Calculated properties

formula & space group & system & functional & remark & result \\
\hline
(001)-oriented CuAu-ordered GaSb₀.₅As₀.₅ surface & #115 & a half layer of Ga termination above As, from the bulk band edges & HSE06 & - & electron affinity (EA) 4.09 eV \\
Zn₃TeSe₂ & #9 & point defect V_Te & DD-RSH-CAM & - & transition level (+2/0) above E_v 1.38 eV; transition level (+2/0) below E_c 1.43 eV \\
LaSb₃Te₆ & #11 & point defect F_Te, site 2e at 0.6 0.25 0.92 & r²SCAN+rVV10 with HSE06 band edges & - & zero-phonon line for electron capture in charge state 0 0.44 eV; lattice relaxation energy for electron capture by the 0 charge state 0.28 eV; average vibrational quantum for electron capture by a centre of charge 0 10 meV; lower bound on the Huang–Rhys factor S for electron capture in charge state 0 29.0; classical barrier for electron capture by multiphonon emission at a center of charge 0 0.02 eV \\
Mn₂CoAl & #216 & isolated Ru impurity & r²SCAN & it replaces Co & dissolution enthalpy under solute-saturated conditions 0.25 eV; relaxation volume ΔV_rel 5.4 Å³ per solute atom \\
(110)-oriented pseudowollastonite-type strontium germanate surface & #15 & a half layer of SrO₂ termination above O, from the bulk band edges & r²SCAN & - & electron affinity (EA) 2.07 eV \\
titanium pyroarsenate (TiAs₂O₇) & #15 & point defect Mo_As & HSE06 & - & donor level (+1/0) above E_v 3.71 eV; donor level (+1/0) below E_c 0.87 eV; triple acceptor level (-2/-3) above E_v 4.45 eV; triple acceptor level (-2/-3) below E_c 0.13 eV \\
(100)-oriented La₅Sn₂O₁₂ surface & #12 & LaSn₂O₄ termination above 2 O & r²SCAN & - & work function φ 2.93 eV \\
Hf₁.₂₅Sc₃.₇₅Ge₄ & #62 & substitutionally disordered alloy & r²SCAN & - & mixing enthalpy ΔH_mix 12.3 meV/atom; mixing enthalpy interaction parameter 0.118 eV per shared site; volumetric mass density 6.44 g/cm³; excess volume relative to Vegard's law 0.2 % \\
InGaZnO4 & P2/m & Sn on Ga's site next to Sn on In's site, an ordered alloy & r²SCAN & - & binding energy for (Sn_Ga–Sn_In)•• formed from Sn_Ga• + Sn_In• (isolated defects minus complex) -0.33 eV \\
(11-20)-oriented Rb₂Nb₆VCl₁₈ surface & #148 & a half layer of Cl termination above 2 Cl, Cl, Nb, a half layer of Cl and NbCl & r²SCAN+U & - & local magnetic moment of the topmost V atoms 2.43 μ_B \\
vanadium(V) oxide (V₂O₅) & #62 & point defect Vac_O×, site 4c at 0.29 0.25 0.88, O-rich & r²SCAN+rVV10 & - & unrelaxed formation energy E_f 3.79 eV; change in total magnetization 2 μ_B \\
Cu3GaAl2Se6 & C2 & (001) surface, ending in CuAlSe2 over CuGaSe2, CuAlSe2 and CuAlSe2, from the bulk band edges & r²SCAN & - & ionization potential (IP) 5.23 eV \\